First-principles data

r²SCAN+rVV10 predicts that the band of the antisymmetric N-C stretch of CH3 bonded to N (mixed with the rock of CH3 bonded to N; the lower in wavenumber of 2 such; one mode per cell) at the reacting site after the step O-H* + HfCp(NMe2)3 → O-Hf(C5H5)(NMe2)2* + HNMe2 on hydroxylated α-cristobalite SiO₂(101) (single silanols, 4.9 OH/nm²) (simulation cell of 1.6 nm²) (remark: not checked against measurements; the product may have lower forms) has an infrared intensity (per cell, field normal to the surface) of 6.2 km/mol.